DFT results

r2SCAN run on amorphous InGaZnO4 (cooled at 270 K/ps), O atom (bonded to 1 In, 1 Ga and 2 Zn; 3.26 Å from the defect) at an O vacancy (charge +2; the missing O was bonded to 1 In, 1 Ga and 1 Zn; nearest metals Zn at 1.7 Å, In at 2.1 Å, Ga at 2.9 Å, Zn at 3.2 Å and Zn at 3.5 Å) (remark: such values missed their lab check; a learned potential made the glass; includes a lasting rearrangement of the glass) finished: nuclear quadrupole coupling constant C_Q of ¹⁷O = 4.05 MHz, electric field gradient asymmetry parameter = 0.28